Simulation summary

## BiLa$_7$Rb$_{24}$Sb$_{16}$O$_{48}$ (space group P-3m1, No. 164)
r2SCAN results
mass per unit volume: 4.81 g/cc
formation energy ΔE$_{cp}$ relative to the most competing phases: 0 meV/atom
atomization energy per atom: 4.41 eV atom⁻¹

## ZrCo$_2$ intermetallic (space group Fd-3m, No. 227)
PBEsol results
magnetic moment per atom: 0.00 Bohr magnetons per atom

## SnAlCa$_2$Si$_2$O$_9$F (space group P1, No. 1)
r2SCAN results
mass per unit volume: 4.00 g/cc
formation energy ΔE$_{cp}$ relative to the most competing phases: 40 meV/atom
atomization energy per atom: 5.99 eV atom⁻¹

## TaW$_7$ intermetallic (space group Im-3m, No. 229), O$_\text{i}$
r2SCAN results
ΔV$_{rel}$(O_i): 9.7 Å³
change in the cell's net magnetic moment due to a single oxygen interstitial: 0.00 μB

## sulfur (space group P3$_2$21, No. 154)
a fit to the RPA's screening (on r2SCAN's bands) results
inverse screening length μ: 1.24 Å⁻¹

## MgP2 (space group Pna21)
evGW0 results
theoretical band gap E$_g$: 2.41 eV

## Fe$_2$Ga$_3$ intermetallic (space group P-3m1, No. 164), (01-11) surface
r2SCAN results
specific surface energy: 1.38 J m-2

## Zr$_2$Ni$_7$ intermetallic (space group C2/m, No. 12), (010) surface, spin-unpolarized
r2SCAN results
specific surface energy: 2.47 J m-2

## Ni$_3$Pt intermetallic (space group Pmmm, No. 47)
r2SCAN results
maximum on-site magnetic moment: 0.90 μB
volume magnetization μ$_{0M}$: 0.69 T
magnitude of the spin polarization at the Fermi level: 74 %
ferromagnetic stabilization energy relative to the lowest competing magnetic order: 39 meV per magnetic atom
measured: Ni0.75Pt0.25 (alloy): saturation moment per atom = 0.44 μB

## Bi$_3$NaO$_4$Br$_2$ (space group Cmcm, No. 63)
HSE06 results
theoretical E$_g$ (direct): 3.48 eV
theoretical energy gap including spin-orbit interaction: 3.03 eV

## Sr6Bi3O (space group Cmc21)
r2SCAN+rVV10 results
bulk modulus K: 27 GPa

## BiGa$_7$Nb$_8$O$_{32}$ (bismuth gallium niobium oxide) (space group Cm, No. 8)
r2SCANh results
V/N: 12.8 Å³ per atom